Calculated properties

- V_O with H and F added, near the amorphous HfO2/amorphous In2O3 interface, 0.6 Å into the amorphous In2O3 from interface 1: hybrid DFT (HSE06) (remark: one site in one model; one charge is only metastable; the glass itself may hold the carrier; its depth differs with its charge; this method missed its lab check) Fermi level above the amorphous In2O3 VBM at which charge states +2 and 0 have equal formation energy 2.97 eV